DFT results

[r2SCAN+rVV10] clean (110) surface of molybdenum, reaction BuNH2 → C4H10N* + H* (by N-H scission; BuNH2 = butylamine), simulation cell cross-section 1.12 nm² (remark: not checked against measurements): E(adsorbed products) − E(separated reactants) = -2.54 eV
[r2SCAN+rVV10] one H2S molecule on a substrate-free single-layer h-BN nanosheet with a triangular N-centered tetravacancy lined by 6 O atoms in place of the original rim atoms, at the bottom of the physisorption potential well: calculated zone-center energy gap in a periodic sheet of 68 atoms = 4.83 eV
[r2SCAN+rVV10//rev-vdW-DF2] the reaction C2H5* → CH3CH* + H* on Ru(0001) (remark: the same calculation in rev-vdW-DF2 missed its lab check): Ea from the adsorbed reactant = 0.23 eV
[HISS] 4H-SiC, C_i center, net spin moment: 2 μB for charge 0, 1 μB for charge -1, metastable defect configuration for charge 0: ΔQ (0/-1) = 2.37 amu^½ Å, largest single-atom relaxation between charge states 0 and -1 = 0.37 Å
[HSE06 ΔSCF on r2SCAN+rVV10 geometries] H-terminated Si(111) (one H per top-layer Si atom), surface Si atom (bonded to 2 Si, and to 2 Cl of the adsorbate; 0.7 Å above the adsorbate-free surface's top heavy atom) beside reacted Cl2 (split into 2 × Cl (on Si)), coverage = 0.87/nm2 (remark: other products may be lower): Si 2p3/2 core-electron binding energy (CEBE) from the adsorbate-free substrate's vacuum level on a scale anchored to one measured line = 106.02 eV, ΔEB(Si 2p3/2) relative to the substrate line = 1.95 eV
[DFT-r2SCAN] FeSi-type CoSi, Cd_Co center (remark: not checked against measurements): defect relaxation volume = 12.1 Å^3, slope of the defect formation energy versus biaxial strain in the (001) plane (tensile positive) = -230 meV/%, slope of defect formation energy vs. axial tensile strain, uniaxial stress in the [100] direction = -83 meV/%
[rev-vdW-DF2 on r2SCAN+rVV10 geometries] bridged organosilica glass (SiCOH) with 25% CH2 and 75% O bridges (simulated as Si32C16O48H32), reaction Si-C + H2O → Si-OH + H-C of one molecule with one Si-C bond, attack at the Si of one SiO2C2 unit, 1.87 Å bond taken as typical, leaving C attached to 2 H and 2 Si at 108°, 108° and 120° to this bond (remark: the same calculation in r2SCAN+rVV10 missed its lab check on reaction energies; the glass is a bond-switching model): product-state energy with the free molecule plus empty glass as the zero of energy (negative = more stable) = -0.27 eV
[PBEsol ΔSCF on r2SCAN+rVV10 geometries] a-InGaZnO4 with OH coverage of 6.9 nm⁻², surface O atom (bonded to Ga and 2 Zn; accepting an H bond from O; 2.9 Å below the adsorbate-free surface's top heavy atom) beside intact adsorbed SiMe2(NMe2)2, coverage = 0.86/nm2 (remark: its lab check passed, but had no case like this; one small patch, and a learned potential made the glass; the surface is metastable, as it has a lower form; a bond of the surface opens): O 1s core-electron binding energy (CEBE) from the adsorbate-free substrate's vacuum level on a scale anchored to one measured line = 535.20 eV, ΔEB(O 1s) relative to the substrate line = 0.56 eV
[RPBE + transition-state theory with r2SCAN vibrations] vacancy on the Al sublattice at the Ca-terminated (100) facet of Al2Ca (C15), bulk-terminated, minimum-surface-energy termination (remark: the same calculation in r2SCAN missed its lab check on pure metals' adatoms; its lowest form is Ca vacancy plus Ca on Al's site; this ideal face wouldn't be stable in equilibrium): log10 defect diff. coeff. (cm²/s) at 300 °C (faster of two orthogonal in-plane axes) = -8.2, common logarithm of the thickness–diffusivity product δD (cm³/s) for surface mass transport at 100 °C, stoichiometric crystal, faster of two perpendicular surface directions = -23.7, common logarithm of the thickness–diffusivity product δD (cm³/s) for surface mass transport at 300 °C, stoichiometric crystal, faster of two perpendicular surface directions = -18.4, common logarithm of the thickness–diffusivity product δD (cm³/s) for surface mass transport at 400 °C, stoichiometric crystal, faster of two perpendicular surface directions = -16.9
[r2SCAN-D4//ωB97X-D3(BJ)] gas-phase dissociative electron attachment e⁻ + Ru(C4H6)(CO)2 → Ru(CO)2⁻ + 1,3-C4H6, ligand: butadiene (remark: not checked against measurements): thermochemical threshold at 0 K = 1.28 eV
[transition-state theory on HSE06-D3(BJ)//r2SCAN+rVV10 with a ωB97M-V cluster correction] H-covered Ge(001)-2×1, strained by −1.5% in its plane, reaction H* + H* → H2(g) (recombinative desorption) at the two atoms of one dimer (Ge-H and Ge-H), 2.48 nm² cell (remark: r2SCAN+rVV10 missed its lab check on barriers): log10[k(300 °C)/s⁻¹] = -8.1, log10[k(400 °C)/s⁻¹] = -4.8, log10[k(500 °C)/s⁻¹] = -2.4
[LAK on r2SCAN geometries] amorphous In-Ga-Zn-O (In:Ga:Zn = 2:2:1), O atom (bonded to 2 In and 1 Zn; 2.57 Å from the defect) at interstitial H (charge -1; as H on metal; nearest metals Ga at 1.6 Å, In at 2.5 Å, Zn at 3.3 Å, Zn at 3.3 Å and In at 3.3 Å) (remark: such values missed their lab check; a learned potential made the glass; usually not the lowest form at this charge): ¹⁷O quadrupole coupling constant (C_Q) = 5.79 MHz
[DFT-HSE06] one N atom replacing one O atom in amorphous In-Ga-Zn oxide (In:Ga:Zn atomic ratio 4:1:1), at an O site with original In–O bond lengths of 2.12, 2.15, 2.17 and 2.20 Å (remark: a learned potential made the glass; not checked against measurements, and a related check on crystals missed; the RPA puts such levels lower in energy; one site in one model): transition level ε(+1/-1) measured down from the CBM = 0.63 eV
[LAK on r2SCAN geometries] amorphous In-Ga-Zn-O (In:Ga:Zn = 5:1:6), In atom (bonded to 6 O; to 5 O without the defect; 3.94 Å from the defect) at interstitial H (charge -1; as H on metal; nearest metals Zn at 1.7 Å, Zn at 1.8 Å, In at 2.6 Å, In at 2.9 Å and Ga at 3.0 Å) (remark: such values missed their lab check, which had only other elements; a learned potential made the glass; usually not the lowest form at this charge): ¹¹⁵In C_Q = 337 MHz
[rev-vdW-DF2//r2SCAN+rVV10] clean (111) surface of copper, reaction C2H5O* + H2 → EtOH + H* at a full inhibitor layer of ethanol (bound by EtOH → C2H5O* + ½ H2; 4.7 per nm²), simulation cell cross-section 1.48 nm² (remark: r2SCAN+rVV10 missed its lab check on layers' densities and losses): surface reaction barrier starting from the adsorbed state = 0.50 eV, apparent barrier (transition state vs. separated reactants) = 0.46 eV, E(adsorbed products) − E(separated reactants) = -0.39 eV, reaction energy including product desorption, relative to the separated reactants = 0.05 eV, ΔE_des (gaseous product) = 0.45 eV
[r2SCAN-D4/SMD//B3LYP-D4] aqueous cleavage of the In-O bond of In(OH)2(H2O)-OGa(OH)2(H2O) (a cluster model of an oxide of In, Ga, Zn or Sn, such as IGZO or ITO) by oxalic acid, 3 additional explicit water molecules, 1 M etchant, pathway in which the metal first binds the incoming group (remark: this method missed its lab check; no saddle was found, so a constrained structure stands in for it; includes the metal's uptake of water; the metal may hold too few waters; forms with a further bridge, which can be much lower, were left out): G(TS2) − ΣG(isolated reactants) for the In–O bond-forming step at 25 °C = -54.9 kJ/mol